Relaxed structures from a DFT study of In on Ag's site at the 1/2⟨110⟩ edge dislocation in Ag (Fm-3m)

They can include metastable forms and reference structures, such as a clean host or a free molecule. Learned potentials proposed many of the starting structures, and made any amorphous part.

The defect in the dipole's cell (Ag743In), relaxed in PBEsol with the first 500 atoms held:
744
Lattice="44.7243 0 0 0.0742 28.0606 2.4825 0 0 9.93" pbc="T T T"
Ag 2.851 1.278 0.74
Ag 5.831 1.37 0.713
Ag 8.823 1.406 0.7
Ag 11.834 1.407 0.698
Ag 14.84 1.382 0.706
Ag 21.371 8.113 0.733
Ag 38.652 0.923 0.821
Ag 41.619 1.02 0.801
Ag 44.594 1.149 0.772
Ag 2.205 8.219 0.763
Ag 18.615 8.267 0.823
Ag 4.942 8.344 0.886
Ag 15.89 8.344 0.969
Ag 7.666 8.354 1.034
Ag 10.408 8.318 1.119
Ag 13.159 8.323 1.093
Ag 7.291 3.689 1.427
Ag 10.323 3.689 1.405
Ag 13.361 3.683 1.412
Ag 16.388 3.652 1.448
Ag 1.283 3.509 1.516
Ag 19.396 3.549 1.497
Ag 4.277 3.631 1.471
Ag 28.517 10.221 1.529
Ag 31.339 10.193 1.513
Ag 34.165 10.188 1.512
Ag 36.99 10.206 1.524
Ag 39.812 10.262 1.542
Ag 34.188 3.17 1.587
Ag 37.128 3.201 1.586
Ag 40.073 3.27 1.574
Ag 43.03 3.377 1.551
Ag 25.702 10.288 1.553
Ag 22.903 10.407 1.585
Ag 42.62 10.367 1.566
Ag 0.684 10.513 1.605
Ag 20.121 10.562 1.635
Ag 39.712 17.345 1.584
Ag 3.462 10.659 1.667
Ag 6.243 10.733 1.748
Ag 17.342 10.686 1.708
Ag 42.49 17.479 1.653
Ag 0.55 17.631 1.697
Ag 3.353 17.748 1.724
Ag 6.171 17.817 1.743
Ag 14.646 17.824 1.748
Ag 9.02 10.729 1.817
Ag 11.79 10.718 1.832
Ag 14.562 10.723 1.789
Ag 8.997 17.844 1.758
Ag 11.822 17.844 1.761
Ag 8.808 5.973 2.09
Ag 11.844 5.965 2.076
Ag 14.892 5.957 2.115
Ag 17.975 5.896 2.209
Ag 5.738 5.956 2.161
Ag 41.464 5.625 2.344
Ag 23.972 5.651 2.331
Ag 44.409 5.737 2.311
Ag 21.005 5.773 2.288
Ag 2.676 5.865 2.253
Ag 38.246 19.675 2.345
Ag 29.819 5.511 2.363
Ag 32.726 5.492 2.366
Ag 35.631 5.503 2.367
Ag 38.542 5.545 2.361
Ag 26.904 5.562 2.354
Ag 35.565 12.558 2.35
Ag 38.371 12.588 2.378
Ag 41.173 12.672 2.41
Ag 43.964 12.809 2.443
Ag 7.437 27.154 2.445
Ag 10.408 27.176 2.444
Ag 13.383 27.163 2.445
Ag 2.026 12.96 2.481
Ag 18.78 12.996 2.5
Ag 4.818 13.067 2.527
Ag 40.976 19.775 2.482
Ag 40.269 26.726 2.541
Ag 43.249 26.849 2.509
Ag 1.503 26.981 2.479
Ag 4.472 27.089 2.455
Ag 7.614 13.105 2.576
Ag 10.404 13.104 2.605
Ag 13.193 13.098 2.594
Ag 15.985 13.076 2.55
Ag 43.745 19.926 2.555
Ag 1.839 20.052 2.575
Ag 4.688 20.14 2.578
Ag 7.549 20.188 2.581
Ag 10.413 20.203 2.584
Ag 13.275 20.193 2.583
Ag 37.287 26.649 2.564
Ag 1.36 1.215 3.238
Ag 4.34 1.331 3.207
Ag 7.325 1.394 3.187
Ag 10.328 1.41 3.181
Ag 13.339 1.399 3.183
Ag 16.335 1.353 3.197
Ag 31.307 7.837 3.17
Ag 34.17 7.833 3.171
Ag 25.595 7.933 3.179
Ag 28.447 7.867 3.174
Ag 37.033 7.854 3.174
Ag 39.893 7.911 3.177
Ag 22.768 8.042 3.195
Ag 42.737 8.008 3.181
Ag 0.821 8.142 3.21
Ag 36.953 14.933 3.188
Ag 39.749 14.986 3.238
Ag 37.169 0.891 3.308
Ag 40.134 0.966 3.295
Ag 43.105 1.082 3.269
Ag 19.987 8.192 3.252
Ag 3.578 8.291 3.299
Ag 42.539 15.107 3.282
Ag 0.601 15.26 3.319
Ag 17.251 8.322 3.375
Ag 6.304 8.363 3.445
Ag 3.395 15.386 3.351
Ag 6.198 15.457 3.383
Ag 9.004 15.478 3.409
Ag 11.808 15.476 3.415
Ag 14.612 15.46 3.395
Ag 0.195 22.325 3.434
Ag 3.134 22.431 3.405
Ag 6.052 22.502 3.391
Ag 8.961 22.537 3.387
Ag 11.866 22.54 3.388
Ag 14.774 22.515 3.392
Ag 14.527 8.338 3.522
Ag 41.941 22.197 3.485
Ag 9.034 8.334 3.572
Ag 11.785 8.315 3.603
Ag 38.895 22.092 3.571
Ag 5.781 3.67 3.93
Ag 8.806 3.692 3.894
Ag 11.843 3.686 3.887
Ag 14.876 3.675 3.91
Ag 41.549 3.32 4.047
Ag 44.516 3.442 4.017
Ag 2.778 3.575 3.977
Ag 17.894 3.609 3.955
Ag 27.108 10.249 4.022
Ag 29.928 10.204 4.002
Ag 32.752 10.188 3.993
Ag 35.578 10.193 3.999
Ag 38.402 10.228 4.015
Ag 24.3 10.341 4.05
Ag 41.218 10.309 4.035
Ag 38.321 17.31 4.025
Ag 35.658 3.181 4.069
Ag 38.599 3.23 4.064
Ag 44.016 10.436 4.065
Ag 21.511 10.482 4.09
Ag 2.073 10.59 4.115
Ag 41.101 17.405 4.104
Ag 18.733 10.634 4.151
Ag 4.852 10.708 4.189
Ag 15.952 10.715 4.233
Ag 43.88 17.557 4.16
Ag 1.949 17.695 4.195
Ag 4.76 17.789 4.216
Ag 7.584 17.835 4.234
Ag 10.41 17.846 4.244
Ag 13.234 17.837 4.239
Ag 43.327 24.556 4.23
Ag 1.575 24.684 4.197
Ag 4.529 24.784 4.176
Ag 7.472 24.844 4.168
Ag 10.412 24.866 4.168
Ag 13.353 24.854 4.169
Ag 7.633 10.738 4.27
Ag 10.406 10.721 4.314
Ag 13.175 10.72 4.3
Ag 40.337 24.427 4.273
Ag 16.433 5.937 4.64
Ag 7.278 5.972 4.6
Ag 10.327 5.968 4.559
Ag 13.363 5.963 4.571
Ag 19.499 5.839 4.736
Ag 4.199 5.92 4.693
Ag 28.363 5.532 4.842
Ag 31.273 5.498 4.847
Ag 34.178 5.494 4.849
Ag 37.086 5.52 4.848
Ag 25.441 5.602 4.827
Ag 40.001 5.581 4.837
Ag 22.495 5.708 4.795
Ag 42.932 5.678 4.812
Ag 1.173 5.801 4.769
Ag 34.163 12.555 4.823
Ag 36.968 12.568 4.845
Ag 39.773 12.623 4.877
Ag 42.57 12.736 4.909
Ag 0.633 12.886 4.944
Ag 39.609 19.711 4.902
Ag 2.988 27.04 4.948
Ag 5.954 27.127 4.931
Ag 14.869 27.143 4.93
Ag 8.922 27.17 4.926
Ag 11.896 27.174 4.927
Ag 3.421 13.022 4.986
Ag 17.383 13.045 5.007
Ag 6.216 13.094 5.035
Ag 42.354 19.851 5.01
Ag 38.779 26.68 5.037
Ag 41.759 26.784 5.008
Ag 44.739 26.916 4.976
Ag 9.01 13.107 5.078
Ag 11.798 13.101 5.087
Ag 14.588 13.092 5.058
Ag 0.425 19.994 5.052
Ag 3.261 20.101 5.06
Ag 6.118 20.168 5.062
Ag 8.981 20.199 5.065
Ag 11.844 20.201 5.067
Ag 14.705 20.178 5.064
Ag 44.594 1.149 5.736
Ag 2.851 1.278 5.705
Ag 5.831 1.37 5.678
Ag 8.823 1.406 5.665
Ag 11.834 1.407 5.663
Ag 14.84 1.382 5.671
Ag 29.877 7.848 5.654
Ag 32.739 7.832 5.652
Ag 35.602 7.84 5.655
Ag 27.019 7.895 5.659
Ag 38.464 7.878 5.658
Ag 24.177 7.982 5.667
Ag 41.318 7.954 5.66
Ag 21.371 8.113 5.698
Ag 44.147 8.07 5.673
Ag 2.206 8.219 5.728
Ag 38.352 14.95 5.695
Ag 41.145 15.039 5.744
Ag 38.651 0.923 5.786
Ag 41.619 1.02 5.766
Ag 18.615 8.267 5.788
Ag 43.932 15.184 5.784
Ag 1.997 15.329 5.818
Ag 4.796 15.429 5.849
Ag 4.942 8.344 5.851
Ag 15.89 8.344 5.934
Ag 16.013 15.44 5.86
Ag 7.601 15.472 5.88
Ag 10.407 15.479 5.898
Ag 13.21 15.471 5.89
Ag 43.437 22.262 5.939
Ag 1.668 22.382 5.9
Ag 4.594 22.471 5.879
Ag 7.507 22.523 5.871
Ag 10.414 22.542 5.87
Ag 13.32 22.531 5.872
Ag 7.666 8.354 5.999
Ag 40.428 22.137 6.005
Ag 10.408 8.318 6.084
Ag 13.159 8.323 6.058
Ag 4.277 3.631 6.436
Ag 7.291 3.689 6.392
Ag 10.324 3.689 6.37
Ag 13.361 3.683 6.378
Ag 16.388 3.652 6.413
Ag 40.073 3.27 6.54
Ag 43.03 3.377 6.516
Ag 1.283 3.509 6.481
Ag 19.396 3.549 6.462
Ag 28.517 10.221 6.494
Ag 31.34 10.193 6.478
Ag 34.165 10.188 6.477
Ag 36.99 10.206 6.489
Ag 25.702 10.289 6.518
Ag 39.812 10.262 6.507
Ag 42.62 10.367 6.531
Ag 39.712 17.345 6.549
Ag 34.188 3.17 6.552
Ag 37.128 3.201 6.55
Ag 22.903 10.407 6.55
Ag 0.684 10.512 6.57
Ag 20.121 10.562 6.6
Ag 3.462 10.659 6.632
Ag 42.49 17.479 6.618
Ag 8.942 24.859 6.65
Ag 6.243 10.733 6.713
Ag 17.343 10.687 6.673
Ag 0.55 17.631 6.662
Ag 3.353 17.748 6.689
Ag 6.171 17.817 6.708
Ag 8.997 17.844 6.723
Ag 11.822 17.844 6.725
Ag 14.646 17.824 6.713
Ag 41.834 24.489 6.733
Ag 0.092 24.622 6.695
Ag 3.054 24.738 6.667
Ag 6.001 24.819 6.653
Ag 14.825 24.834 6.654
Ag 11.883 24.864 6.651
Ag 9.02 10.73 6.781
Ag 11.79 10.718 6.797
Ag 14.563 10.723 6.754
Ag 38.835 24.379 6.779
Ag 11.843 5.965 7.041
Ag 5.738 5.956 7.126
Ag 8.807 5.973 7.055
Ag 14.893 5.957 7.08
Ag 2.676 5.865 7.218
Ag 17.974 5.896 7.174
Ag 29.819 5.511 7.328
Ag 32.726 5.492 7.331
Ag 35.631 5.503 7.332
Ag 38.542 5.546 7.326
Ag 26.904 5.562 7.319
Ag 41.464 5.625 7.309
Ag 23.972 5.651 7.296
Ag 44.409 5.737 7.276
Ag 21.005 5.773 7.252
Ag 35.565 12.558 7.314
Ag 38.371 12.589 7.343
Ag 38.246 19.675 7.31
Ag 41.173 12.673 7.375
Ag 43.964 12.809 7.408
Ag 2.026 12.96 7.446
Ag 40.976 19.775 7.447
Ag 1.503 26.981 7.444
Ag 4.472 27.089 7.42
Ag 7.437 27.154 7.41
Ag 10.408 27.176 7.409
Ag 13.383 27.163 7.411
Ag 18.78 12.996 7.465
Ag 4.818 13.067 7.492
Ag 7.614 13.105 7.541
Ag 15.985 13.076 7.515
Ag 43.745 19.926 7.52
Ag 1.839 20.052 7.54
Ag 4.688 20.14 7.543
Ag 7.549 20.188 7.546
Ag 10.413 20.203 7.549
Ag 13.275 20.193 7.548
Ag 37.287 26.649 7.529
Ag 40.269 26.726 7.506
Ag 43.249 26.849 7.474
Ag 10.404 13.104 7.57
Ag 13.192 13.098 7.559
Ag 10.327 1.41 8.146
Ag 13.339 1.398 8.148
Ag 31.307 7.837 8.135
Ag 34.17 7.833 8.136
Ag 25.595 7.933 8.144
Ag 28.447 7.867 8.139
Ag 37.033 7.854 8.139
Ag 39.893 7.911 8.141
Ag 42.737 8.008 8.146
Ag 43.105 1.082 8.234
Ag 1.36 1.215 8.203
Ag 4.34 1.331 8.172
Ag 7.325 1.394 8.152
Ag 16.335 1.353 8.162
Ag 22.768 8.043 8.16
Ag 0.821 8.142 8.175
Ag 19.987 8.192 8.217
Ag 36.954 14.932 8.153
Ag 39.749 14.986 8.203
Ag 42.539 15.107 8.247
Ag 37.169 0.891 8.273
Ag 40.134 0.966 8.26
Ag 3.578 8.291 8.264
Ag 17.251 8.322 8.34
Ag 0.601 15.26 8.284
Ag 3.395 15.386 8.316
Ag 6.198 15.457 8.348
Ag 6.304 8.363 8.41
Ag 9.004 15.478 8.374
Ag 11.808 15.476 8.38
Ag 14.612 15.46 8.36
Ag 41.941 22.198 8.45
Ag 0.196 22.325 8.399
Ag 3.134 22.43 8.37
Ag 6.052 22.502 8.356
Ag 8.961 22.537 8.352
Ag 11.866 22.54 8.353
Ag 14.774 22.515 8.357
Ag 9.034 8.333 8.537
Ag 14.527 8.338 8.487
Ag 38.895 22.092 8.536
Ag 11.785 8.315 8.568
Ag 2.778 3.575 8.942
Ag 17.894 3.609 8.92
Ag 5.782 3.67 8.895
Ag 8.805 3.692 8.86
Ag 11.843 3.686 8.852
Ag 14.877 3.675 8.874
Ag 35.658 3.181 9.034
Ag 38.599 3.23 9.029
Ag 41.55 3.319 9.012
Ag 44.516 3.442 8.982
Ag 27.108 10.249 8.987
Ag 29.928 10.204 8.967
Ag 32.752 10.188 8.958
Ag 35.578 10.193 8.964
Ag 38.402 10.228 8.98
Ag 24.3 10.341 9.015
Ag 41.218 10.309 9
Ag 44.016 10.436 9.03
Ag 38.321 17.309 8.989
Ag 21.51 10.483 9.055
Ag 2.073 10.59 9.08
Ag 18.732 10.634 9.116
Ag 41.101 17.405 9.068
Ag 43.88 17.557 9.124
Ag 4.529 24.783 9.141
Ag 7.472 24.844 9.133
Ag 10.413 24.866 9.133
Ag 13.353 24.854 9.134
Ag 4.852 10.708 9.154
Ag 7.633 10.737 9.235
Ag 15.952 10.715 9.198
Ag 1.949 17.695 9.159
Ag 4.761 17.789 9.18
Ag 7.584 17.835 9.198
Ag 10.41 17.847 9.208
Ag 13.234 17.837 9.203
Ag 40.337 24.427 9.238
Ag 43.327 24.556 9.195
Ag 1.575 24.684 9.162
Ag 10.405 10.721 9.279
Ag 13.175 10.721 9.265
Ag 10.328 5.968 9.524
Ag 13.363 5.963 9.535
Ag 16.434 5.937 9.606
Ag 7.278 5.973 9.566
Ag 1.173 5.801 9.734
Ag 19.5 5.839 9.701
Ag 4.199 5.92 9.658
Ag 28.363 5.532 9.807
Ag 31.273 5.498 9.812
Ag 34.178 5.494 9.814
Ag 37.086 5.52 9.813
Ag 25.441 5.602 9.792
Ag 40.001 5.581 9.802
Ag 22.495 5.708 9.76
Ag 42.932 5.678 9.777
Ag 34.163 12.555 9.788
Ag 36.968 12.568 9.81
Ag 39.773 12.623 9.842
Ag 42.57 12.736 9.874
Ag 0.633 12.886 9.909
Ag 39.609 19.711 9.866
Ag 44.739 26.916 9.94
Ag 2.988 27.04 9.912
Ag 5.954 27.127 9.895
Ag 14.869 27.143 9.894
Ag 8.921 27.17 9.89
Ag 11.896 27.174 9.892
Ag 3.421 13.022 9.951
Ag 17.383 13.045 9.972
Ag 6.216 13.094 10
Ag 9.01 13.106 10.043
Ag 14.588 13.092 10.023
Ag 42.354 19.851 9.974
Ag 0.425 19.994 10.016
Ag 3.261 20.101 10.024
Ag 6.118 20.168 10.026
Ag 8.981 20.199 10.029
Ag 11.844 20.201 10.031
Ag 14.705 20.178 10.028
Ag 38.779 26.68 10.001
Ag 41.759 26.784 9.972
Ag 11.798 13.101 10.052
Ag 29.877 7.848 10.619
Ag 32.739 7.832 10.617
Ag 35.602 7.84 10.62
Ag 27.019 7.895 10.624
Ag 38.464 7.878 10.623
Ag 24.177 7.982 10.632
Ag 41.318 7.954 10.625
Ag 44.147 8.07 10.638
Ag 38.352 14.95 10.66
Ag 41.145 15.039 10.708
Ag 43.932 15.184 10.748
Ag 1.997 15.329 10.782
Ag 4.796 15.429 10.813
Ag 16.014 15.439 10.824
Ag 7.601 15.472 10.844
Ag 4.595 22.471 10.843
Ag 7.507 22.523 10.835
Ag 10.414 22.542 10.834
Ag 13.32 22.531 10.836
Ag 10.406 15.479 10.862
Ag 13.21 15.471 10.854
Ag 43.437 22.262 10.903
Ag 1.668 22.382 10.864
Ag 40.428 22.137 10.969
Ag 3.054 24.739 11.631
Ag 6.002 24.819 11.617
Ag 14.825 24.834 11.618
Ag 8.943 24.859 11.614
Ag 11.883 24.864 11.615
Ag 38.835 24.379 11.743
Ag 41.834 24.489 11.697
Ag 0.092 24.622 11.659
Ag 17.828 1.31 0.728
Ag 26.77 0.947 0.811
Ag 29.738 0.883 0.821
Ag 32.714 0.86 0.827
Ag 35.688 0.872 0.828
Ag 23.797 1.054 0.789
Ag 20.814 1.188 0.759
Ag 22.386 3.414 1.538
Ag 28.304 3.216 1.58
Ag 31.247 3.176 1.584
Ag 25.353 3.296 1.566
Ag 25.829 17.361 1.586
Ag 23.049 17.507 1.651
Ag 20.265 17.664 1.693
Ag 17.462 17.767 1.723
Ag 30.025 19.702 2.199
Ag 32.774 19.716 2.15
Ag 35.521 19.687 2.208
Ag 32.761 12.555 2.338
Ag 27.295 19.675 2.333
Ag 27.155 12.607 2.386
Ag 29.958 12.568 2.352
Ag 24.356 12.703 2.421
Ag 21.567 12.851 2.457
Ag 24.554 19.788 2.473
Ag 21.792 19.959 2.548
Ag 25.292 26.756 2.527
Ag 22.307 26.886 2.497
Ag 19.325 27.016 2.47
Ag 16.354 27.112 2.452
Ag 18.977 20.079 2.57
Ag 16.132 20.155 2.577
Ag 31.281 26.633 2.569
Ag 34.294 26.627 2.575
Ag 28.28 26.666 2.554
Ag 19.32 1.254 3.226
Ag 28.583 14.945 3.191
Ag 31.373 14.934 3.153
Ag 34.161 14.927 3.152
Ag 25.787 15.004 3.244
Ag 28.253 0.908 3.3
Ag 31.228 0.87 3.309
Ag 34.203 0.863 3.311
Ag 25.285 0.994 3.283
Ag 22.304 1.121 3.258
Ag 22.997 15.139 3.287
Ag 20.21 15.296 3.322
Ag 17.414 15.406 3.359
Ag 20.618 22.359 3.428
Ag 17.688 22.456 3.402
Ag 23.57 22.228 3.471
In 26.681 22.118 3.584
Ag 29.798 22.072 3.67
Ag 32.798 22.067 3.681
Ag 35.826 22.058 3.652
Ag 30 17.311 3.949
Ag 32.771 17.314 3.92
Ag 35.542 17.298 3.95
Ag 23.873 3.35 4.036
Ag 20.893 3.482 4.002
Ag 27.221 17.32 4.027
Ag 29.776 3.191 4.066
Ag 32.718 3.17 4.069
Ag 26.83 3.25 4.057
Ag 24.439 17.425 4.105
Ag 21.66 17.592 4.157
Ag 18.866 17.723 4.192
Ag 16.055 17.801 4.219
Ag 22.216 24.595 4.221
Ag 19.248 24.718 4.191
Ag 16.296 24.806 4.175
Ag 34.309 24.345 4.349
Ag 28.269 24.381 4.325
Ag 31.285 24.358 4.35
Ag 37.331 24.351 4.32
Ag 25.197 24.467 4.265
Ag 31.397 19.716 4.645
Ag 34.15 19.706 4.649
Ag 31.359 12.561 4.825
Ag 28.66 19.682 4.75
Ag 36.886 19.671 4.754
Ag 25.755 12.647 4.887
Ag 28.556 12.583 4.851
Ag 22.961 12.773 4.922
Ag 25.923 19.714 4.903
Ag 17.838 27.071 4.942
Ag 20.174 12.929 4.96
Ag 23.18 19.881 5.007
Ag 20.39 20.026 5.045
Ag 26.786 26.703 5.021
Ag 29.786 26.652 5.048
Ag 23.795 26.822 4.996
Ag 20.812 26.956 4.967
Ag 17.557 20.123 5.057
Ag 32.793 26.631 5.058
Ag 35.795 26.633 5.054
Ag 32.767 14.931 5.63
Ag 35.557 14.926 5.649
Ag 20.813 1.188 5.725
Ag 17.827 1.311 5.693
Ag 29.978 14.939 5.651
Ag 27.185 14.969 5.701
Ag 24.392 15.067 5.749
Ag 26.769 0.942 5.776
Ag 29.738 0.881 5.787
Ag 32.716 0.862 5.793
Ag 35.689 0.873 5.794
Ag 23.798 1.051 5.753
Ag 21.605 15.222 5.787
Ag 18.814 15.359 5.823
Ag 22.102 22.298 5.932
Ag 19.152 22.412 5.896
Ag 16.23 22.49 5.878
Ag 25.106 22.163 6.017
Ag 28.266 22.084 6.145
Ag 37.357 22.065 6.099
Ag 31.289 22.072 6.166
Ag 34.305 22.061 6.156
Ag 31.385 17.316 6.409
Ag 34.156 17.307 6.41
Ag 28.303 3.214 6.545
Ag 31.246 3.175 6.549
Ag 25.354 3.294 6.53
Ag 22.386 3.412 6.502
Ag 28.61 17.313 6.468
Ag 36.931 17.295 6.466
Ag 25.829 17.365 6.554
Ag 23.052 17.511 6.617
Ag 20.267 17.664 6.658
Ag 17.463 17.768 6.688
Ag 23.711 24.525 6.723
Ag 20.729 24.66 6.687
Ag 17.771 24.767 6.664
Ag 35.821 24.342 6.82
Ag 26.729 24.398 6.768
Ag 29.772 24.365 6.824
Ag 32.798 24.351 6.837
Ag 32.774 19.716 7.116
Ag 30.024 19.707 7.167
Ag 35.521 19.687 7.173
Ag 29.958 12.569 7.318
Ag 32.761 12.555 7.303
Ag 27.293 19.695 7.306
Ag 27.155 12.61 7.351
Ag 24.357 12.705 7.387
Ag 21.568 12.852 7.422
Ag 24.561 19.799 7.447
Ag 19.324 27.018 7.436
Ag 16.353 27.113 7.417
Ag 21.793 19.96 7.515
Ag 18.977 20.08 7.534
Ag 16.132 20.155 7.543
Ag 31.288 26.637 7.538
Ag 34.297 26.629 7.541
Ag 28.28 26.664 7.515
Ag 25.293 26.751 7.488
Ag 22.304 26.887 7.463
Ag 31.374 14.933 8.117
Ag 34.162 14.927 8.117
Ag 25.285 0.992 8.249
Ag 22.308 1.118 8.222
Ag 19.321 1.253 8.191
Ag 28.582 14.948 8.156
Ag 25.787 15.01 8.21
Ag 28.253 0.906 8.266
Ag 31.224 0.865 8.271
Ag 34.202 0.862 8.276
Ag 22.998 15.142 8.251
Ag 20.211 15.297 8.287
Ag 17.414 15.406 8.323
Ag 23.595 22.23 8.439
Ag 20.622 22.359 8.393
Ag 17.688 22.456 8.367
Ag 26.664 22.114 8.539
Ag 29.769 22.073 8.636
Ag 32.795 22.067 8.646
Ag 35.827 22.058 8.617
Ag 30.001 17.31 8.913
Ag 32.771 17.313 8.885
Ag 35.542 17.298 8.914
Ag 29.775 3.191 9.029
Ag 32.717 3.169 9.033
Ag 26.83 3.25 9.021
Ag 23.873 3.35 9
Ag 20.894 3.481 8.966
Ag 27.221 17.327 8.993
Ag 24.439 17.431 9.071
Ag 21.661 17.593 9.122
Ag 16.296 24.806 9.14
Ag 18.866 17.722 9.156
Ag 16.055 17.8 9.184
Ag 25.218 24.454 9.217
Ag 22.219 24.592 9.183
Ag 19.248 24.717 9.157
Ag 34.309 24.344 9.315
Ag 28.24 24.366 9.269
Ag 31.279 24.353 9.313
Ag 37.331 24.351 9.284
Ag 31.398 19.714 9.608
Ag 34.15 19.706 9.614
Ag 28.659 19.685 9.707
Ag 36.886 19.671 9.718
Ag 28.556 12.583 9.815
Ag 31.36 12.559 9.79
Ag 25.754 12.648 9.852
Ag 22.961 12.773 9.886
Ag 20.174 12.928 9.925
Ag 25.932 19.73 9.859
Ag 20.815 26.954 9.931
Ag 17.839 27.07 9.907
Ag 23.185 19.884 9.969
Ag 20.389 20.024 10.01
Ag 17.557 20.122 10.021
Ag 29.776 26.642 10.009
Ag 32.789 26.628 10.023
Ag 35.794 26.633 10.019
Ag 26.785 26.7 9.985
Ag 23.802 26.816 9.957
Ag 29.98 14.936 10.615
Ag 32.768 14.929 10.594
Ag 35.557 14.926 10.614
Ag 27.185 14.968 10.665
Ag 24.391 15.066 10.714
Ag 21.604 15.22 10.751
Ag 18.813 15.359 10.788
Ag 16.23 22.489 10.843
Ag 25.09 22.163 10.94
Ag 22.099 22.296 10.893
Ag 19.152 22.411 10.859
Ag 28.23 22.082 11.056
Ag 31.284 22.069 11.125
Ag 34.306 22.061 11.119
Ag 37.358 22.065 11.064
Ag 28.614 17.307 11.431
Ag 31.388 17.313 11.374
Ag 34.157 17.307 11.375
Ag 36.931 17.295 11.431
Ag 17.771 24.766 11.629
Ag 26.722 24.408 11.716
Ag 23.711 24.524 11.681
Ag 20.731 24.658 11.651
Ag 32.793 24.348 11.8
Ag 35.821 24.342 11.785
Ag 29.761 24.356 11.776
